DFT results

- F-terminated amorphous HfO₂ (6.7 F nm⁻²), surface F atom (bonded to Hf; accepting an H bond from O; 1.6 Å below the adsorbate-free surface's top heavy atom) beside intact adsorbed MeOH, θ = 0.84 nm⁻²: r²SCAN+rVV10 (remark: one small patch, and a learned potential made the glass; the surface is metastable, as it has a lower form; a bond of the surface opens) fluorine–hafnium bond length 1.99 Å, H-bond distance as acceptor, measured to the H on the donor O 1.64 Å